First-principles data

[r2SCAN] amorphous form of InGaZnO4, O atom (bonded to 2 In and 1 Ga; 2.89 Å from the defect) at interstitial H (charge +1; as a hydroxyl; nearest metals Zn at 2.3 Å, In at 2.5 Å, In at 2.6 Å, Ga at 2.8 Å and Zn at 3.0 Å) (remark: such values missed their lab check; a learned potential made the glass): NQCC C_Q for ¹⁷O = 3.67 MHz, ηQ = 0.41